When Si(NCO)4 adsorbed on a full inhibitor layer of (dimethylamino)trimethylsilane (bound by SiMe3(NMe2) + H* → SiC3H9* + C2H7N; 2.8 per nm²) on a-SiO2 with an OH site density of 4.1 sites/nm² (1.45 nm² cell, gas at 10 Pa) is calculated with transition-state theory on HSE06-D3(BJ)//r2SCAN+rVV10 (remark: not checked against measurements; one patch of a glass that a learned potential made; the slab has a lower form; with estimated vibrations), the log10 of the equilibrium fractional coverage by the intact molecule, ignoring reactions (250 °C) is -7.2.
When WCl5 adsorbed on a full inhibitor layer of butanethiol (bound by BuSH → C4H9S* + ½ H2; 6.1 per nm²) on clean W(110) surface (1.48 nm² cell, gas at 10 Pa) is calculated with transition-state theory on optB88-vdW//r2SCAN+rVV10 (remark: not checked against measurements; the adsorbed precursor is ionized, so this holds only at about one per cell; with estimated vibrations), the log10 of the equilibrium fractional coverage by the intact molecule, ignoring reactions (400 °C) is -5.2.
We ran transition-state theory on r2SCAN+rVV10 on RuO4 adsorbed on a full inhibitor layer of diethyl sulfide (bound by Et2S → C2H5S* + C2H5*; 2.5 per nm²), less one molecule per cell, on clean Ru(0001) surface (1.57 nm² cell, gas at 10 Pa) (remark: not checked against measurements; a structure isn't fully relaxed; with estimated vibrations) and found that its log10 of the equilibrium fractional coverage by the intact molecule, ignoring reactions (250 °C) is 0.0.
We ran transition-state theory on rev-vdW-DF2//r2SCAN+rVV10 on bis(ethylcyclopentadienyl)ruthenium adsorbed on a full inhibitor layer of (dimethylamino)trimethylsilane (bound by SiMe3(NMe2) + H* → SiC3H9* + C2H7N; 3.1 per nm²), less one molecule per cell, on hydroxylated m-HfO2(-111) (2.3 terminal OH/nm², 2.3 bridging OH/nm²) (1.31 nm² cell, gas at 10 Pa) (remark: not checked against measurements; the reference layer relaxed to a lower form; with estimated vibrations) and found that its log10 of the equilibrium fractional coverage by the intact molecule, ignoring reactions (250 °C) is -11.1.
We ran transition-state theory on rev-vdW-DF2//r2SCAN+rVV10 on tricarbonyl(trimethylenemethane)ruthenium adsorbed on a full inhibitor layer of aniline (bound by aniline → C6H6N* + ½ H2; 3.9 per nm²) on clean Cu(100) surface (1.01 nm² cell, gas at 10 Pa) (remark: not checked against measurements; with estimated vibrations) and found that its log10 of the equilibrium fractional coverage by the intact molecule, ignoring reactions (250 °C) is -9.5.
We ran transition-state theory on r2SCAN+rVV10 on Mo(CO)6 adsorbed on a full inhibitor layer of butanoic acid (bound by nPrCOOH → C4H7O2* + ½ H2; 5.6 per nm²), less one molecule per cell, on clean (100) surface of TiN (1.78 nm² cell, gas at 10 Pa) (remark: not checked against measurements; with estimated vibrations) and found that its log10 of the equilibrium fractional coverage by the intact molecule, ignoring reactions (250 °C) is -9.6.
When bis(N,N'-diisopropylacetamidinato)cobalt adsorbed on NH2/NH-terminated amorphous Si3N4 (4.3 NH2/nm², 4.3 NH/nm²) (2.33 nm² cell, gas at 10 Pa) is calculated with transition-state theory on optB88-vdW//r2SCAN+rVV10 (remark: not checked against measurements; one patch of a glass that a learned potential made; the slab has a lower form), the log10 of the equilibrium fractional coverage by the intact molecule, ignoring reactions (250 °C) is -1.5.